Calculated properties

HSE06 predicts that ZnMgK2Sb2 (No. 115) has a calculated direct band gap of 0.79 eV.

HSEsol gives AlMg2NaTe4 (No. 82) a calculated direct band gap of 2.71 eV, a calculated E_g (with SOC) of 2.45 eV, a density of 3.78 g/cm3 and a ΔE vs. competing phases of 47 meV/atom.

r²SCAN predicts that V2NaF6 (No. 12) has a calculated direct band gap of 0.53 eV.

HSE06 predicts that TmSeO3Br (No. 11) (remark: 4f levels left out) has a calculated direct band gap of 5.56 eV.